r²SCAN predicts that a native tungsten interstitial (Wᵢ) in pentatungsten trisilicide [I4/mcm] (remark: not checked against measurements; its lowest form is W on Si's site plus Si interstitial; a lower path may exist; the path runs obliquely to this direction) has a migration volume in the basal plane of 0.7 Å^3, a Vineyard attempt frequency in the basal plane of 32 THz and an absolute value of the imaginary vibrational frequency at the transition state for diffusion within the basal plane of 1.8 THz.